Crystal, Space group, Case, Theory, Remark, Result
S5 Se3 V1 W3, "Pm, No. 6", "neutral W-on-Se antisite defect (site 3 of 3), supercell of 24 atoms", rev-vdW-DF2, -, average DOS within approximately ±0.4 eV of the Fermi level 0.095 states/eV per atom
Cr1 H6 K3, "Fm-3m, No. 225", -, MACE-MPA-0 (machine-learned potential), -, formation energy per atom -0.22 eV/atom
(110)-oriented Al1 Mo1 Ni1 Ta1 surface, "F-43m, No. 216", 8.7 Å thick layer, DFT-HSE06, -, average DOS within approximately ±0.2 eV of the Fermi level 0.391 states/eV per atom
ordered RbCl0.8I0.2, "C2/m, No. 12", -, LAK, doubtful: it includes the strain energy of another functional's geometry, formation energy per atom -2.19 eV/atom
(11-20)-oriented B2 Ga3 N1 P4 surface, "R3m, No. 160", 3.4 Å thick layer, DFT-r2SCAN, -, electron affinity χ 3.78 eV
ordered RbAl0.75In0.25BiH, "P3m1, No. 156", -, PBEsol0, -, computed VBM–CBM gap 1.46 eV
Se4 Sn1 Ti1, "P-3m1, No. 164", "substitutional Sb on the Ti site, substituted fraction x = 1/6", r²SCAN+D3(BJ), -, substitutional energy 3.18 eV
(110)-oriented Ru1 Sc2 Zn2 surface, "I4/mmm, No. 139", 6.8 Å thick layer, PET-MAD-S 1.6 (machine-learned potential), -, surface energy σ 1.52 J/m^2
(010)-oriented monoclinic WP2 surface, -, 4.7 Å thick layer, DFT-r2SCAN, -, average DOS within approximately ±0.2 eV of the Fermi level 0.549 states/eV per atom
ordered In0.5Ga0.5P0.375As0.625, "P3m1, No. 156", -, DFT-HSE06, -, computed maximum bandgap in the neighbourhood of the Fermi energy 0.598 eV; computed E_LUMO − E_HOMO 0.598 eV
(001)-oriented C5 Ta4 Zr1 surface, "I4/mmm, No. 139", 11.2 Å thick layer, DFT-r2SCAN, -, surface energy σ 1.80 J/m^2
Ru4FeGa5, P4/mmm, -, DFT-HSE06, doubtful: it includes the strain energy of another functional's geometry, formation energy per atom -0.35 eV/atom